DFT results

Q: What does the Bethe-Salpeter equation (on r2SCAN's bands) give for As₂S₂Te in Pnn2 (gap: HSE06)?
A: The BSE binding energy of the lowest singlet exciton is 0.103 eV and the splitting between the lowest singlet and the first non-dark singlet is 69 meV.

Q: What does the Bethe-Salpeter equation (on r2SCAN's bands) give for MoO3 in R3c (gap: G0W0)?
A: The BSE binding energy of the lowest singlet exciton is 0.711 eV, the energy separation from S_1 to the first bright excitonic state is 108 meV, the splitting between the lowest singlet and the first non-dark singlet is 66 meV, the total oscillator strength of the lowest bright exciton is 0.15 per nm³, the lowest bright exciton oscillator strength for optimally polarised light is 0.2 per nm³ and the energy of the lowest singlet exciton relative to the lowest triplet is 480.1 meV.

Q: What does the Bethe-Salpeter equation (on r2SCAN's bands) give for CdF₄Na₂ in Fd3̄m (gap: G0W0)?
A: The BSE binding energy of the lowest singlet exciton is 1.953 eV, the energy separation from S_1 to the first bright excitonic state is 0.000 meV, the splitting between the lowest singlet and the first non-dark singlet is 0.000 meV, the total oscillator strength of the lowest bright exciton is 3.06 per nm³, the lowest bright exciton oscillator strength for optimally polarised light is 3.1 per nm³ and the energy of the lowest singlet exciton relative to the lowest triplet is 517.3 meV.

Q: What does the Bethe-Salpeter equation (on r2SCAN's bands) give for Br₃CsF₂MoO in P1̄?
A: The BSE binding energy of the lowest singlet exciton is 1.356 eV, the energy separation from S_1 to the first bright excitonic state is 117 meV, the splitting between the lowest singlet and the first non-dark singlet is 117 meV, the total oscillator strength of the lowest bright exciton is 0.14 per nm³, the lowest bright exciton oscillator strength for optimally polarised light is 0.4 per nm³ and the energy of the lowest singlet exciton relative to the lowest triplet is 487.0 meV.